DFT results

Crystal, Space group, Theory, Mean density of states in a window of roughly ±0.2 eV centred on E_F [states/eV per atom]
Ga2Au5Ca, Immm, DFT (PBEsol), 0.383